Calculations on the protonolysis reaction MoHF5(g) + H2(g) → MoH2F4(g) + HF(g) with r2SCAN-D4//ωB97X-D3(BJ) (remark: the same calculation in ωB97M-V missed its lab check on transition metals' reaction enthalpies; a species has a lower, rearranged form) yield a ΔH_rxn at 298 K of 71.5 kJ mol⁻¹.
Calculations on the protonolysis reaction NbCl5(g) + CH3SH(g) → Nb(CH3S)Cl4(g) + HCl(g) with CCSD(T)//ωB97X-D3(BJ) (remark: the same calculation in ωB97M-V missed its lab check on transition metals' reaction enthalpies) yield a ΔH_rxn at 298 K of 2.9 kJ mol⁻¹.
Calculations on the protolytic cleavage of a ligand from PtF6 by (CH3)2NNH2 yielding Pt(CH3N(CH3)NH)F5 and HF in the gas phase with CCSD(T)//ωB97X-D3(BJ) (remark: the same calculation in ωB97M-V missed its lab check on transition metals' reaction enthalpies; strong spin-orbit coupling is left out) yield a ΔH_rxn at 298 K of -468.1 kJ mol⁻¹.
Calculations on the gas-phase protolysis Cu(hfac)(vtms) + H2O2 → Cu(vtms)(OOH) + Hhfac (Hhfac: hexafluoroacetylacetone (enol), hfac: hexafluoroacetylacetonate, vtms: vinyltrimethylsilane, SiC5H12) with PBE0-D3(BJ)//ωB97X-D3(BJ) (remark: the same calculation in ωB97M-V missed its lab check on transition metals' reaction enthalpies) yield a ΔH_rxn at 298 K of 121.6 kJ mol⁻¹.
With PBE0-D3(BJ)//ωB97X-D3(BJ), we obtain for the protonolysis reaction SiH3N(CH3)2(g) + CH3CH2OH(g) → SiH3OCH2CH3(g) + HN(CH3)2(g) a ΔH_rxn at 298 K of -38.2 kJ mol⁻¹.
With PW6B95-D3(BJ)//ωB97X-D3(BJ), we obtain for the bimolecular gas-phase exchange ScBr3 + TiCl4 → ScBr2Cl + TiBrCl3 (remark: not checked against measurements) a ΔH_rxn at 298 K of -0.2 kJ mol⁻¹.
With ωB97M-V//ωB97X-D3(BJ), we obtain for the protonolysis reaction NbBr5(g) + H2O2(g) → Nb(OOH)Br4(g) + HBr(g) (remark: this method missed its lab check on transition metals' reaction enthalpies) a ΔH_rxn at 298 K of -32.3 kJ mol⁻¹, a molar Gibbs energy change on reaction at 100 °C and a pressure of 1 bar of -26.6 kJ mol⁻¹, a molar Gibbs energy change on reaction at 200 °C and a pressure of 1 bar of -25.5 kJ mol⁻¹, a molar Gibbs energy change on reaction at 300 °C and a pressure of 1 bar of -24.7 kJ mol⁻¹ and a molar Gibbs energy change on reaction at 400 °C and a pressure of 1 bar of -24.0 kJ mol⁻¹.
Calculations on the protonolysis reaction W(CH3)4(OH)2(g) + H2O(g) → W(CH3)3(OH)3(g) + CH4(g) with PW6B95-D3(BJ)//ωB97X-D3(BJ) (remark: the same calculation in ωB97M-V missed its lab check on transition metals' reaction enthalpies) yield a ΔH_rxn at 298 K of -122.5 kJ mol⁻¹.
With PBE0-D3(BJ)//ωB97X-D3(BJ), we obtain for the gas-phase abstraction Sb(N(CH3)2)3 + Cl → Sb(CH3NCH2)(N(CH3)2)2 + HCl a ΔH_rxn at 298 K of -60.5 kJ mol⁻¹.
Calculations on the gas-phase reaction Sc(MeCp)3 + NH3 → Sc(MeCp)2(NH2) + MeCpH with ωB97M(2)//PBE0-D3(BJ) (remark: not checked against measurements) yield an enthalpy of reaction at 298 K of 17.2 kJ mol⁻¹.
Calculations on the bimolecular gas-phase exchange TaHI4 + BH3 → TaH2I3 + BH2I with r2SCAN-D4//ωB97X-D3(BJ) (remark: not checked against measurements) yield a ΔH_rxn at 298 K of 56.5 kJ mol⁻¹.
With ωB97M-V//ωB97X-D3(BJ), we obtain for the bimolecular gas-phase exchange GeH3Cl + BH3 → GeH4 + BH2Cl (remark: not checked against measurements) a ΔH_rxn at 298 K of -33.3 kJ mol⁻¹, a molar Gibbs energy change on reaction at 100 °C and a pressure of 1 bar of -33.1 kJ mol⁻¹, a molar Gibbs energy change on reaction at 200 °C and a pressure of 1 bar of -32.9 kJ mol⁻¹, a molar Gibbs energy change on reaction at 300 °C and a pressure of 1 bar of -32.7 kJ mol⁻¹ and a molar Gibbs energy change on reaction at 400 °C and a pressure of 1 bar of -32.4 kJ mol⁻¹.